- CH2OH adsorbate on Ir(211): optB88-vdW//rev-vdW-DF2 (remark: the same calculation in rev-vdW-DF2 missed its lab check; some starts fell apart, so it may be short-lived) formation energy E_f with respect to gaseous CH4, H2O and H2 0.24 eV
- outward migration of hydrogen at the Al/Ir-terminated (110) surface of IrAl, 9.8 at./nm² of adsorbed H (5 per simulation cell), weakest-bound atom migrating from the deeper (2.15–4.3 Å) to the shallower (≤ 2.15 Å) subsurface region, most stable site in each, others as surface spectators: r2SCAN+rVV10 on rescaled rev-vdW-DF2 geometries (remark: not checked against measurements) overall classical barrier height (ZPE excluded) 0.26 eV